Computed values

Compound & Space group & Case & Method & Remark & Result \\
\hline
amorphous Al2O3 with 7.2 OH per nm² & - & MoO2Br2 adsorbed on a full inhibitor layer of (dimethylamino)trimethylsilane (bound by SiMe3(NMe2) + H* → SiC3H9* + C2H7N; 2.7 per nm²), less one molecule per cell,, 1.11 nm² cell & r2SCAN+rVV10 & not checked against measurements; one patch of a glass that a learned potential made; the slab has a lower form & molecular adsorption energy (negative if bound) -1.42 eV \\
amorphous In-Ga mixed oxide with a molar In-to-Ga ratio of 3:1 & - & O atom (bonded to 4 In; 3.53 Å from the defect) at interstitial H (charge -1; as a hydroxyl; nearest metals Ga at 2.5 Å, Ga at 2.5 Å, In at 2.5 Å, In at 2.6 Å and In at 2.7 Å) & r²SCAN & not checked against measurements; a learned potential made the glass; metals trap two of the electrons, and in HSE06 such forms are almost never as stable as charge +1; without the cell's charged background, about 0.2 eV higher per unit of positive charge; with the core hole its sign may differ & initial-state O 1s binding-energy shift (relative to its element's mean in the defect-free film) 0.37 eV; initial-state O 1s binding-energy shift (relative to the same atom without the defect) -0.04 eV \\
gaseous SiMe2(SiH3)⁺ & - & singlet, cation of: dimethyl(silyl)silicon & ωB97X-D3(BJ) & - & Hirshfeld charge on the central Si atom 0.59 e; Hirshfeld charge on each methyl ligand 0.09 e; Hirshfeld charge on the silyl ligand 0.23 e \\
the gas-phase dissociative ionization e⁻ + Si(NEt2)2 → Si(NEt2)⁺ + NEt2 + 2 e⁻ & - & - & B2GP-PLYP-D3(BJ)//ωB97X-D3(BJ) & not checked against measurements & thermochemical threshold energy at 0 K 9.51 eV \\
single Mo adatom on the Ru(0001) surface alloy with 25 at.% Sn in the outermost layer & - & - & GGA-PBEsol & the same calculation in r2SCAN+rVV10 missed its lab check on metal adatoms; the added element's arrangement is assumed & adsorption energy from the free atom (negative if bound) -5.608 eV \\
Hf2Ag & I4/mmm & r2SCAN structure & r2SCAN + Boltzmann transport with a constant relaxation time & this method missed its lab check on Hall coefficients for a constant mean free path & ordinary weak-field Hall coefficient at 295 K (negative if electron-like) (field along a) 7.58 ×10⁻¹⁰ m³/C; ordinary weak-field Hall coefficient at 295 K (negative if electron-like) (field along c) 2.58 ×10⁻¹⁰ m³/C; ordinary weak-field Hall coefficient at 295 K (negative if electron-like) (averaged over directions) 5.92 ×10⁻¹⁰ m³/C \\
CH$_{2}$CHCHCHCCH* on Al-terminated θ-CuAl$_{2}$(001) & - & - & rev-vdW-DF2 & this method missed its lab check on binding energies & harmonic free energy of adsorption at 10 Pa (200 °C) -1.61 eV; harmonic free energy of adsorption at 10 Pa (300 °C) -1.28 eV; harmonic free energy of adsorption at 10 Pa (400 °C) -0.96 eV \\
single Cu adatom at a close-packed step on Cu(100) with 50% Si in the edge row, at every other site & - & - & transition-state theory on r2SCAN+rVV10 & this method missed its lab check on barriers; the added element's arrangement is assumed; the prefactor is assumed, and may be tenfold off & rate per path of descending the step by exchange (25 °C) 5400 s⁻¹; rate per path of descending the step by exchange (100 °C) 320000 s⁻¹; rate per path of descending the step by exchange (250 °C) 3.4e+07 s⁻¹; rate per path of descending the step by exchange (400 °C) 4.5e+08 s⁻¹ \\
SiOₓ glass (x = 1.5, simulated as Si$_{44}$O$_{66}$) & - & reaction Si-O + HF → Si-F + H-O of one molecule with one Si-O bond, for a single 1.66 Å bond selected for its low transition-state energy, attacked Si coordinated by 3 O and 1 Si, leaving O by 2 Si, Si–O–Si angle 121° & r2SCAN+rVV10 & the glass is a bond-switching model & zero-point correction to the energy of the molecule beside the bond before it reacts (relative to the free gas and the empty glass) 0.07 eV; zero-point correction to the reaction energy (from the free gas and the empty glass) 0.10 eV \\
GaN:Sn (P6₃mc) with [Sn] = 9.2×10²⁰ cm⁻³ (2.08% of Ga sites) & - & periodically repeated neutral dopants, lattice constants fixed at the undoped r2SCAN values, no SOC & r²SCAN & not checked against measurements & band velocity relative to the undoped band's (corrected for the array's band folding, at the Fermi surface) 0.95; spectral weight kept by the unfolded band (at the Fermi surface) 81 %; share of the band on Sn (at the Fermi surface) 6.8 %; share of the band on the replaced atom before doping (at the Fermi surface) 0.7 % \\
fluorinated monoclinic HfO2(-111), with 18.3 F per nm² & - & etch step *HfF4 + HF(g) → *HfF4-F + H (on 1 O) (HF splitting its H-F bond), at a site where one Hf atom starts bonded to O at 1.96, O at 1.98, O at 2.22, F at 2.01, F at 2.05, F at 2.14, F at 2.34 Å, 1.31 nm² cell & transition-state theory on HSE06-D3(BJ)//r2SCAN+rVV10 & not checked against measurements; the surface is metastable, as it has a lower form & log10 of the rate of crossing the barrier in s⁻¹ (from the gas at 1 Torr, per free site, 250 °C) -4.5; log10 of the rate of crossing the barrier in s⁻¹ (from the gas at 1 Torr, per free site, 600 °C) -1.8; log10 of the rate constant of crossing the barrier in s⁻¹ (from the adsorbed state, 25 °C) -10.1; log10 of the rate constant of crossing the barrier in s⁻¹ (from the adsorbed state, 250 °C) -0.3; log10 of the rate constant of crossing the barrier in s⁻¹ (from the adsorbed state, 600 °C) 4.9 \\
gas-phase dissociation IF7⁺ (in loosely held pieces) → IF6 + F⁺ & - & - & ωB97M-V//ωB97X-D3(BJ) & not checked against measurements & dissociation energy at 0 K 7.04 eV \\
gas-phase ion-pair formation e⁻ + HfCl2(OiPr) → HfCl(OiPr)⁺ + Cl⁻ + e⁻ & - & - & PBE0-D3(BJ)//ωB97X-D3(BJ) & not checked against measurements & thermochemical threshold energy at 0 K 8.23 eV \\
CO$_{2}$ adsorbate on the Al/Rh-terminated RhAl(110) facet & - & - & detailed balance with unit sticking on rev-vdW-DF2 & this method missed its lab check on binding energies & log10 of the desorption rate constant in s⁻¹ (200 °C) 11.3; log10 of the desorption rate constant in s⁻¹ (300 °C) 12.1; log10 of the desorption rate constant in s⁻¹ (400 °C) 12.7 \\
the asymmetric 38.8° grain boundary (-8 -11 10)/(16 -5 -2) (Σ95) in bcc Mo & - & - & r²SCAN & - & radius of the largest interstitial hole, to the nearest nucleus 2.19 Å \\
gaseous trimethyl(methylcyclopentadienyl)platinum (Pt(MeCp)Me3) & - & C atom (bonded to 3 C and Pt), gas phase, single molecule & HSE06 ΔSCF on r2SCAN+rVV10 geometries & its lab check passed, but lacked some of these elements & core-level C 1s binding energy (from the vacuum level, calibrated to one measured line) 290.64 eV; core-level C 1s binding-energy shift (relative to C bonded to 4 H in gaseous CH4) -0.20 eV \\
gas-phase dissociative electron attachment e⁻ + Si(CH2tBu)Cl3 → Si(CH2tBu)Cl2⁻ + Cl & - & - & r2SCAN-D4//ωB97X-D3(BJ) & not checked against measurements & thermochemical threshold energy at 0 K 2.60 eV \\
wurtzite Al$_{0.67}$Sc$_{0.33}$N in which Mg replaces 2.08% of the cations and O replaces 2.08% of the anions & - & zero stress, one Al$_{31}$Sc$_{16}$MgN$_{47}$O special quasirandom structure (SQS) & r2SCAN+rVV10 & - & density 3.382 g/cm³; effective polar phonon frequency (perpendicular to c) 612 cm-1; effective polar phonon frequency (along c) 486 cm-1 \\
gas-phase reaction Zr(CH2tBu)(NMe2)3 → Zr(NMe2)3 + CH2tBu & - & - & PBE0-D3(BJ) & - & Zr-C distance to the leaving ligand in the reactant 2.276 Å; total Wiberg-Mayer bond order to the leaving ligand 0.76; relaxed force constant of the bond that breaks 153 N/m; Bader charge on the leaving ligand in the reactant -0.59 e; electronic dissociation energy to unrelaxed fragments 343 kJ/mol \\
NH$_{2}$/NH-terminated β-Si$_{3}$N$_{4}$(0001) with 6.0 NH$_{2}$ nm⁻² and 6.0 NH nm⁻² & - & reacted CH2 (turned into CH3 (with H from the slab, on N)), at a coverage of 0.67/nm² & r2SCAN on r2SCAN+rVV10 geometries & other products may be lower & shift of the vacuum level by the adsorbate (relative to the adsorbate-free surface) 0.07 eV \\
one Na atom on a free-standing graphene membrane with a H-terminated nanopore made by removing one six-membered ring, with 6 rim atoms bearing one H each & - & - & rev-vdW-DF2 on r2SCAN+rVV10 geometries & not checked against measurements & barrier to pass through the sheet from where it lands 1.00 eV \\
diamond cubic Si & - & substitutional Ta, 1×10²⁰ cm⁻³ defects in the +1 charge state, Ta displaced from the lattice site on relaxation, without phonon–carrier scattering & HSE06 (partly with r2SCAN force constants) + T-matrix and Boltzmann transport & the same calculation in r2SCAN missed its lab check on dopants that give free carriers; from a small supercell, whose images affect the defect strongly & lattice thermal conductivity at 300 K (free paths limited by boundaries to 20 nm) 11.2 W/(m K); lattice thermal conductivity at 300 K (free paths limited by boundaries to 100 nm) 18.3 W/(m K); lattice thermal conductivity at 300 K (free paths limited by boundaries to 1000 nm) 24.6 W/(m K) \\
gas-phase ligand-exchange reaction TiF$_{4}$ + AlH$_{3}$ → TiHF$_{3}$ + AlH$_{2}$F & - & - & ωB97X-D3(BJ) & - & reaction entropy at 298 K and 1 bar 26.2 J/(mol K); zero-point contribution to the reaction enthalpy 2.3 kJ/mol \\
baddeleyite (ZrO$_{2}$) & - & W-for-Zr substitution, minimum-energy configuration at every charge state & r²SCAN & not checked against measurements & relaxation volume (charge +1, Fermi level at the valence band top) -5.4 Å³; relaxation volume (charge +1, Fermi level at the conduction band bottom) -5.2 Å³ \\
the gas-phase reaction ZrEt4 + H2S → ZrEt3(SH) + C2H6 & - & - & transition-state theory on ωB97M(2)//PBE0-D3(BJ) & not checked against measurements; the barrier from the reactants' complex may be much higher & log10 of the rate per molecule in s⁻¹ under 100 Pa of the co-reactant (200 °C) 0.4; log10 of the rate per molecule in s⁻¹ under 100 Pa of the co-reactant (300 °C) 0.5; log10 of the rate per molecule in s⁻¹ under 100 Pa of the co-reactant (400 °C) 0.7 \\
elementary step cyclo[CH$_{2}$CH$_{2}$CH$_{2}$CH$_{2}$CH$_{2}$CH$_{2}$CHCH]* → cyclo[CH$_{2}$CH$_{2}$CH$_{2}$CHCH$_{2}$CH$_{2}$CHCH]* + H* over Si-terminated IrSi(011) (lattice parameters b < a < c) & - & - & optB88-vdW//rev-vdW-DF2 & the same calculation in rev-vdW-DF2 missed its lab check & activation barrier from the adsorbed reactant 1.88 eV; energy of the transition state relative to the gas-phase reactant 0.48 eV \\
the gas-phase dissociation Al(NCO)3⁺ → Al(NCO)2⁺ + NCO & - & - & ωB97M-V//ωB97X-D3(BJ) & not checked against measurements & dissociation energy at 0 K 1.97 eV \\
amorphous Ga$_{2}$O$_{3}$ & - & Ga atom (neighbours O at 1.91, 1.91, 1.91 and 1.92 Å; nearest metal Ga at 2.90 Å; 1.66 Å from the defect) at an O vacancy (charge +1; the missing O was bonded to 3 Ga; nearest metals Ga at 1.7 Å, Ga at 2.0 Å, Ga at 2.3 Å, Ga at 3.3 Å and Ga at 3.3 Å) & r²SCAN & a learned potential made the glass; this form is never the stable one in HSE06 & net s spin on the atom (in its PAW sphere) 0.034 electrons; net p spin on the atom (in its PAW sphere) 0.046 electrons; net d spin on the atom (in its PAW sphere) 0.017 electrons \\
In-Ga-Zn oxide (amorphous, 2:1:2 metal atomic ratio) & - & O atom (neighbours Ga at 1.85 Å (which has 3 O), Ga at 1.88 Å (5 O), Zn at 2.11 Å (4 O), Zn at 2.14 Å (5 O); 3.43 Å from the defect) at an O vacancy (charge +1; the missing O was bonded to 1 In, 1 Ga and 1 Zn; nearest metals Ga at 1.9 Å, Zn at 2.1 Å, Zn at 2.6 Å, In at 3.0 Å and Ga at 3.7 Å) & r²SCAN & not checked against measurements; a learned potential made the glass; this form is never the stable one in HSE06 & isotropic ¹⁷O hyperfine coupling -31.2 MHz; principal ¹⁷O hyperfine value (smallest in size) -20.0 MHz; principal ¹⁷O hyperfine value (middle in size) -20.1 MHz; principal ¹⁷O hyperfine value (largest in size) -53.7 MHz \\
rhombohedral AlF$_{3}$ & - & - & optB88-vdW//rev-vdW-DF2 & not checked against measurements & harmonic free energy of formation at 200 °C (from solid Al and F2 gas at 1 bar) -3.445 eV/atom; harmonic free energy of formation at 300 °C (from solid Al and F2 gas at 1 bar) -3.379 eV/atom; harmonic free energy of formation at 400 °C (from solid Al and F2 gas at 1 bar) -3.313 eV/atom \\
F on O's site in amorphous In-Ga-Zn oxide (In:Ga:Zn = 5:1:6) & - & at an O site originally bonded to Zn at 1.99 Å, In at 2.05 Å, Zn at 2.12 Å, In at 2.31 Å & HSE & a learned potential made the glass; not checked against measurements; one site in one model & reaction energy of filling the O vacancy (negative if favourable) (from ½F2, charge 0 when empty and +1 when filled, Fermi level at the conduction band minimum) -4.41 eV; reaction energy of filling the O vacancy (negative if favourable) (from ½F2, charge +2 when empty and +1 when filled, Fermi level at the conduction band minimum) -4.88 eV \\
dissociative electron capture by gaseous GeF$_{2}$I$_{2}$ to give GeF$_{2}$I + I⁻ & - & - & PBE0-D3(BJ)//ωB97X-D3(BJ) & not checked against measurements & thermochemical threshold energy at 0 K -0.44 eV \\